DFT results

Crystal & Symmetry & Case & Theory & Remark & Result \\
\hline
amorphous gallium-zinc oxide (1:5 Ga:Zn) & - & Zn atom (neighbours O at 1.96, 2.00, 2.12 and 2.20 Å; H at 1.88 Å; nearest metal Zn at 2.74 Å; 1.88 Å from the defect) at an O vacancy holding one H (charge 0; as H on metal; the missing O was bonded to 4 Zn; nearest metals Zn at 1.9 Å, Zn at 1.9 Å, Zn at 2.2 Å, Zn at 2.7 Å and Zn at 2.9 Å) & HSE06 on r2SCAN geometries & not checked against measurements; a learned potential made the glass; it may ionize in a larger cell; the isotropic part lacks core polarization; this form is never the stable one in HSE06 & A$_{iso}$(⁶⁷Zn) 22.4 MHz; principal ⁶⁷Zn HFCC (smallest in magnitude) 20.9 MHz; zinc-67 principal hyperfine parameter A of intermediate magnitude 21.4 MHz; principal ⁶⁷Zn hyperfine coupling constant of largest magnitude 24.7 MHz \\
CoSi$_{2}$(111) (Si-terminated)/WC-type TaN(0001) (Ta-terminated) CSL interface with Cl in place of Co & - & one solute atom per 0.86 nm², matched at 7:12 surface cells, rotated by 10.9°, TaN strained by -2.2% and -2.2% & RPBE & not checked against measurements; an idealized interface, with no sites tried inside the TaN; the solute relaxes over 1 Å off that site & minimum segregation energy over all sites, relative to a substitutional site in bulk CoSi$_{2}$ (negative if bound) -0.41 eV \\
GaP & - & point defect Ir$_\text{Ga}$, net spin 0 μB at charge 0 and 1 μB at charge -1, in a metastable form at charge -1 & HSE & the spin is unsure; from an extrapolated curve; such barriers missed their lab check, and real ones can be far lower & classical activation energy for electron capture at charge 0, from the CC diagram 1.13 eV \\
reaction AlH3(N(CH3)3)* → AlH3* + N(CH3)3* on Al-terminated RuAl(100) precovered with 22.3 Ru per nm² & - & 1.07 nm² cell & RPBE//rev-vdW-DF2 & the layer has a lower arrangement that the search missed; the program warned about an electronic state; the layer is metastable & transition-state energy relative to the gas-phase reactant -2.69 eV; transition-state energy relative to that on the clean surface, both referenced to the gas phase -2.02 eV \\
clean (001)-oriented monoclinic HfO$_{2}$ surface & - & C atom (bonded to 3 H and N; one of 8 alike) of intact adsorbed Hf(NMe2)4, coverage 0.95 per nm² & HSE06 ΔSCF on r2SCAN+rVV10 geometries & not checked against measurements; the surface is metastable, as it has a lower form; partly dissociated, with a bond stretched by over 18%; includes a rearrangement of the slab & core-level shift of C 1s, referenced to C bonded to 3 H and N in isolated Hf(NMe2)4, mean of 8 such atoms -0.55 eV \\
reaction Si(OCH$_{3}$)$_{4}$(g) + SiH$_{3}$N(CH$_{3}$)$_{2}$(g) → Si(N(CH$_{3}$)$_{2}$)(OCH$_{3}$)$_{3}$(g) + SiH$_{3}$OCH$_{3}$(g) (ligand exchange) & - & - & ωB97X-D3(BJ) & - & Si-N distance (new bond, first product) 1.70 Å; Mayer bond order of the first product's new silicon–nitrogen bond 1.18; net atomic charge of Si in the first product by Hirshfeld partitioning 0.53 e; Si–O internuclear separation for the new bond in the second-listed product 1.65 Å; Si–O Mayer bond order in the second product (new bond) 1.13; Hirshfeld charge at the Si center of the second product 0.38 e \\
β-Si$_{3}$N$_{4}$ & No. 176 & Ge$_\text{Si}$–Hf$_\text{Si}$, charge -1, spin 1/2, about C1 symmetry, nucleus: Si with 4 N at 1.68 to 1.78 Å, 2.89 Å from the atom with the most spin, the lower in isotropic coupling's size of 2 such & HSE & this charge is never the stable one; the isotropic part lacks core polarization & ²⁹Si HFC A$_{xx}$ (principal value of smallest magnitude) 7.76 MHz; ²⁹Si principal hyperfine coupling constant (intermediate in magnitude) 8.13 MHz; silicon-29 hyperfine interaction along the principal axis of strongest coupling -11.5 MHz \\
(101)-oriented α-cristobalite SiO$_{2}$ with a single-silanol surface concentration of 4.9 × 10¹⁴ cm⁻² & - & O atom (in ClH2NOV; bonded to V; accepting 2 H bonds from O) of the adsorbed product of the step O-VOCl2* + NH3 → O-VOCl(NH2)* + HCl (earlier: VOCl3 binds at O-H and loses Cl as HCl), coverage 0.61 per nm² & r2SCAN ΔSCF on r2SCAN+rVV10 geometries & not checked against measurements; the product may have lower forms & O 1s binding energy minus that of O bonded to V in gaseous VOCl$_{3}$ -1.13 eV; ΔBE_initial(O 1s) vs. O bonded to V in VOCl$_{3}$(g) -0.51 eV; final-state component ΔE$_{final}$ of the O 1s shift from O bonded to V in VOCl$_{3}$ gas -0.62 eV \\